Simulation summary

- atomic hydrogen on the cobalt/silicon-terminated CoSi(100) surface precovered with chlorine at 8.5 atoms/nm², 1.17 nm² cell: RPBE//rev-vdW-DF2 (remark: the same calculation in rev-vdW-DF2 missed its lab check on clean surfaces; the surface itself rearranges) reaction energy of formation from gaseous H2 0.04 eV, E_ads − E_ads(clean surface), positive if weaker 0.16 eV
- CH3C adsorbate on Co(0001): RPBE//rev-vdW-DF2 (remark: the same calculation in rev-vdW-DF2 missed its lab check) formation energy with CH4(g) and H2(g) as reference states 2.09 eV
- flake-C13 adsorbed on Ru(10-15), flake-C13: three fused rings of six bare carbon atoms, around one that they share: r2SCAN+rVV10//rev-vdW-DF2 (remark: the same calculation in rev-vdW-DF2 missed its lab check) formation energy with CH4(g) and H2(g) as reference states 20.39 eV
- CH3C* on Hf/N-terminated HfN(100): optB88-vdW//rev-vdW-DF2 (remark: the same calculation in rev-vdW-DF2 missed its lab check; the program warned about an electronic state) formation energy with CH4(g) and H2(g) as reference states 2.72 eV
- Al(N(CH3)3) adsorbed on Mo(110): optB88-vdW//rev-vdW-DF2 (remark: the same calculation in rev-vdW-DF2 missed its lab check) ΔEf [Al(s), CH4(g), NH3(g), H2(g) reference] 0.54 eV
- an O vacancy near the interface of amorphous Al2O3 on amorphous InGaZnO4, 5.1 Å into the amorphous InGaZnO4 from interface 2, at a site bonded to 2 In + 2 Zn, Fermi level at the VBM of amorphous InGaZnO4, against O2 molecules: HISS (remark: one site in one model; includes a wider rearrangement of the stack; not converged with the cell's size; a lower structure may be missing; not checked against measurements) formation energy (q = +2) -3.06 eV
- Rh(C2H4)(PF3)2 adsorbate on Rh(111): rev-vdW-DF2 (remark: this method missed its lab check) E_form (ref. Rh(s), CH4(g), HF(g), PH3(g), H2(g)) -3.64 eV
- nitrogen substituting for oxygen in amorphous indium gallium zinc oxide (In:Ga:Zn = 3:1:2), at an O site originally bonded to Ga at 1.88 Å, Zn at 2.01 Å, In at 2.10 Å, In at 2.16 Å, Fermi level at the conduction band minimum, against ½N2 and ½O2: HSE06 (relaxed in HSE06) (remark: a learned potential made the glass; not checked against measurements, and a related check on crystals missed; one site in one model; may include the glass's own relaxation) defect formation energy, q = +1 4.46 eV, defect formation energy, q = 0 4.70 eV, defect formation energy, q = -1 3.55 eV